DFT results

GeSbTe₃ in Cm by LDA -> calculated band-gap energy 0.0 eV